Calculated properties

Calculations on Rb3Ca2PuO6 in C2/m with HSE yield a computed energy band gap of 3.16 eV.